Computed values

Task: estimate the HSE06 result for the (11-20) surface of In5N4P in R3m (slab thickness = 5.4 Å).
Answer: ionization potential (IP) 5.42 eV

Q: What does HSE06+D3 give for a 2D sheet of Mo2SSe2Te in Cm (4-layer stack) (remark: doubtful)?
A: The ionization potential (IP) is 5.05 eV.

Task: estimate the r2SCAN+rVV10 result for the (100) surface of ordered Mg0.6Hg0.4Se in I-4m2 (slab thickness = 6.4 Å).
Answer: ionization potential (IP) 5.41 eV

Task: estimate the rVV10 result for a 2D sheet of GeRhTe3 in R-3 (2-layer stack).
Answer: ionization potential (IP) 4.99 eV

Q: What does r²SCAN give for the (100) surface of ordered AlAs0.2Sb0.8 in Imm2 (slab thickness = 4.3 Å)?
A: The ionization potential (IP) is 5.51 eV.

Q: What does rVV10 give for a 2D sheet of gallium monosulfide in C2/m (2-layer stack)?
A: The ionization potential (IP) is 6.03 eV.
In the lab, GaS (P63/mmc) shows an ionisation energy of 6.5 eV.

Q: What does HSE12s give for a film with its surfaces parallel to the (101) planes of Ra2TeH2 (thickness t ≈ 8 Å (ordered-cell indices))?
A: The ionization potential (IP) is 2.98 eV.

Task: estimate the HSE06 result for the (010) surface of Hg2SnCs2Te4 in C2/m (slab thickness = 9.4 Å).
Answer: ionization potential (IP) 4.15 eV